Computed values

## Y8IrZn2 (space group P-1), neutral Y-on-Zn antisite, 33-atom cell, from the pure elements
r2SCAN+D3(BJ)-ATM results
remark: doubtful: it includes the strain energy of another functional's geometry
E_f: 1.81 eV

## orthorhombic ordered Cd0.25Zn0.75S0.75Se0.25 (space group No. 38), V_S^{0} defect (next to 1 Cd and 3 Zn), 32-site supercell, all Δμ = 0 relative to the elemental phases
PET-MAD-S 1.6 (machine-learned potential) results
E_f: 3.03 eV

## tetragonal BeNi2Si (space group No. 123), V_Be^{0} defect, 32-site supercell, all Δμ = 0 relative to the elemental phases
r²SCAN results
E_f: 1.42 eV

## orthorhombic Ba4MnTaO8 (space group No. 65), V_O^{0} defect (next to 1 Mn and 1 Ta), 28-site supercell, all Δμ = 0 relative to the elemental phases
mBEEF results
remark: doubtful: it includes the strain energy of another functional's geometry
E_f: 5.38 eV

## Cd8Se7Te (space group Pm), neutral Se vacancy (site 2 of 5), 32-atom cell, from the pure elements
AM05 results
remark: doubtful: it includes the strain energy of another functional's geometry
E_f: 2.99 eV

## filled skutterudite CeFe4As12, V_Fe^{0} defect, 34-site supercell, all Δμ = 0 relative to the elemental phases
MACE-MPA-0 (machine-learned potential) results
E_f: 2.50 eV

## RbLiCd3O4 (space group Cm), neutral O vacancy (site 1 of 4), 27-atom cell, from the pure elements
r2SCAN+rVV10 results
E_f: 3.26 eV

## tetragonal CoNi3Cu4 (space group No. 115), Cu_Co^{0} defect, 32-site supercell, all Δμ = 0 relative to the elemental phases
r²SCAN results
E_f: -0.25 eV

## tetragonal Sr2CrTaO6 (space group No. 87), V_O^{0} defect (4-fold site), 30-site supercell, all Δμ = 0 relative to the elemental phases
HSE06 results
remark: not the ground state; doubtful: it includes the strain energy of another functional's geometry
E_f: 5.84 eV

## tetragonal ordered CdSn0.5Ge0.5As2 (space group No. 82), V_Cd^{0} defect (site 1 of 2), 32-site supercell, all Δμ = 0 relative to the elemental phases
PET-OMat-S (machine-learned potential) results
E_f: 1.63 eV

## rhombohedral NaZr2AsTe2 (space group No. 166), V_As^{0} defect, 24-site supercell, all Δμ = 0 relative to the elemental phases
PBEsol results
E_f: 4.08 eV

## monoclinic Mo8P5 (space group No. 6), V_Mo^{0} defect (site 5 of 8), supercell of 26 atoms, under molybdenum-rich conditions
LDA results
remark: doubtful: it includes the strain energy of another functional's geometry
E_f: 1.76 eV

## orthorhombic Hf2Ta2C3N (space group No. 47), V_C^{0} defect (next to 4 Hf and 2 Ta), 32-site supercell, all Δμ = 0 relative to the elemental phases
mBEEF results
remark: doubtful: it includes the strain energy of another functional's geometry
E_f: 1.64 eV

## BaMg2AgIn (space group I4mm), neutral O interstitial, 45-atom cell, from the pure elements
LDA results
remark: doubtful: it includes the strain energy of another functional's geometry
E_f: -4.11 eV

## cubic CaLaCo4 (space group No. 216), V_Ca^{0} defect, 24-site supercell, all Δμ = 0 relative to the elemental phases
HSE06 results
remark: doubtful: it includes the strain energy of another functional's geometry
E_f: -3.38 eV

## monoclinic ordered Ta0.25Nb0.75Al3 (space group No. 10), Ta_Al^{0} defect (site 3 of 6), 32-site supercell, all Δμ = 0 relative to the elemental phases
MACE-MPA-0 (machine-learned potential) results
E_f: 1.51 eV

## Mg2CdZnO4 (space group P4/mmm), neutral Zn vacancy, 32-atom cell, from the pure elements
HSE06 results
remark: doubtful: it includes the strain energy of another functional's geometry
E_f: 4.90 eV

## monoclinic Zr2FeSi2 (space group No. 12), V_Fe^{0} defect, 30-site supercell, all Δμ = 0 relative to the elemental phases
r²SCAN results
E_f: 1.23 eV

## Sc2HfInC (space group P4/mmm), neutral Hf-on-In antisite, 30-atom cell, from the pure elements
PBEsol results
E_f: 3.28 eV

## monoclinic ordered Cs1.5Rb0.5AgP (space group No. 6), V_P^{0} defect (9-fold site), 32-site supercell, all Δμ = 0 relative to the elemental phases
PET-OMat-S (machine-learned potential) results
E_f: 2.19 eV

## tetragonal Zr2NiAl8 (space group No. 123), Al_Zr^{0} defect, 33-site supercell, all Δμ = 0 relative to the elemental phases
AM05 results
remark: doubtful: it includes the strain energy of another functional's geometry
E_f: 2.21 eV

## tetragonal In2PBi (space group No. 122), V_Bi^{0} defect, 32-site supercell, all Δμ = 0 relative to the elemental phases
PBEsol results
remark: doubtful
E_f: 2.00 eV

## tetragonal Sr2Pd4SnSb3 (space group No. 115), O_i^{0} defect, 30-site supercell, all Δμ = 0 relative to the elemental phases
PBEsol results
E_f: -2.00 eV

## rhombohedral GaAl6PAs6 (space group No. 160), V_As^{0} defect (site 2 of 6), 42-site supercell, all Δμ = 0 relative to the elemental phases
LDA results
remark: doubtful: it includes the strain energy of another functional's geometry
E_f: 4.11 eV

## tetragonal AgCu2I4 (space group No. 111), V_Cu^{0} defect, 28-site supercell, all Δμ = 0 relative to the elemental phases
HSE06 results
remark: doubtful: it includes the strain energy of another functional's geometry
E_f: 1.70 eV

## cubic TaMn4Zn (space group No. 216), Zn_Ta^{0} defect, 24-site supercell, all Δμ = 0 relative to the elemental phases
PBEsol results
E_f: 2.22 eV

## VRuFePt (space group Pmmm), neutral V-on-Fe antisite, 32-atom cell, from the pure elements
PET-OMat-S (machine-learned potential) results
E_f: -0.21 eV

## Fr2KAgF6 (space group Fm-3m), neutral F interstitial, 30-atom cell, from the pure elements
r2SCAN+D4 results
E_f: 0.50 eV

## rhombohedral TlSnCl3 (space group No. 148), V_Tl^{0} defect, 30-site supercell, all Δμ = 0 relative to the elemental phases
PET-OMat-S (machine-learned potential) results
remark: doubtful: it includes the strain energy of another functional's geometry
E_f: 1.76 eV

## tetragonal ordered LaNiGe0.5Si0.5 (space group No. 99), V_Ni^{0} defect, 24-site supercell, all Δμ = 0 relative to the elemental phases
PET-OMat-S (machine-learned potential) results
E_f: 1.17 eV

## La2Pd6Sn (space group P-3), neutral Pd interstitial, 27-atom cell, from the pure elements
PET-MAD-S 1.6 (machine-learned potential) results
E_f: 0.64 eV

## BaIrSbO6 (space group P312), neutral O vacancy, 27-atom cell, from the pure elements
MACE-MPA-0+D3(BJ) (machine-learned potential) results
E_f: 3.25 eV